Calculated properties

monoclinic AlNbO₄(100) surface, 5.8 Å thin film by SevenNet-0 (machine-learned potential) => γ_surf 0.61 J/m²
TaNbO₅ in P2/m, H incorporated on the O sublattice (site 2 of 6), substitution level 1/20 by DFT (PBEsol) => calculated largest energy gap near the Fermi level 2.702 eV, calculated E_gap (HOMO-LUMO) 0.093 eV